{"formula": "4H-SiC", "sg": "P63mc", "case": "aluminum-on-silicon substitution adjacent to the carbon self-interstitial, 4H polytype, charge 0, spin 1/2, on the quasi-cubic site of Si, about Cs symmetry, nucleus: C with 1 C at 1.28 Å, 2 Si at 1.80 to 1.98 Å and 1 Al at 2.17 Å, part of the defect and with the most spin, mean of 2 alike", "xc": "PBEsol on HSE06 geometries", "¹³C Fermi contact term a [MHz]": 78.2, "¹³C anisotropic hyperfine parameter b (A∥ = a + 2b) [MHz]": 24.7, "net spin within the atom's Voronoi cell [electrons]": 0.260}
{"formula": "C", "sg": "Fd-3m", "case": "N on C's site next to a vacancy of C, charge -1, spin 1, about C3v symmetry, nucleus: C with 4 C at 1.53 to 1.55 Å, 2.44 Å from the atom with the most spin, mean of 3 alike", "xc": "r2SCAN on HSE06 geometries", "remark": "in a test radical the isotropic part was over 25% off the all-electron value", "¹³C Fermi contact term a [MHz]": 15.0, "¹³C anisotropic hyperfine parameter b (A∥ = a + 2b) [MHz]": 1.86}
{"formula": "monoclinic HfO2", "sg": "P21/c", "case": "C on O's site, charge +3, spin 1/2, on the O site with 3 Hf at a mean 2.08 Å, about C1 symmetry, nucleus: C with 2 O at 1.38 to 1.40 Å and 3 Hf at 2.31 to 2.63 Å, part of the defect and with the most spin", "xc": "HSE", "¹³C Fermi contact term a [MHz]": 93.6, "¹³C anisotropic hyperfine parameter b (A∥ = a + 2b) [MHz]": 59.9, "net spin within the atom's Voronoi cell [electrons]": 0.546, "s-projected spin magnetization within the atom's PAW sphere [electrons]": 0.023, "p contribution to the site's PAW-sphere spin magnetisation [electrons]": 0.298}
{"formula": "β-Si3N4", "sg": "P63/m", "case": "C on N's site next to interstitial O, charge +2, spin 1/2, on the N site with 3 Si at a mean 1.73 Å, about C1 symmetry, nucleus: C with 1 O at 1.38 Å, 1 N at 1.46 Å and 1 Si at 1.85 Å, part of the defect and with the most spin", "xc": "HSE", "¹³C Fermi contact term a [MHz]": 121, "¹³C anisotropic hyperfine parameter b (A∥ = a + 2b) [MHz]": 77.0, "net spin within the atom's Voronoi cell [electrons]": 0.697, "s-projected spin magnetization within the atom's PAW sphere [electrons]": 0.030, "p contribution to the site's PAW-sphere spin magnetisation [electrons]": 0.400}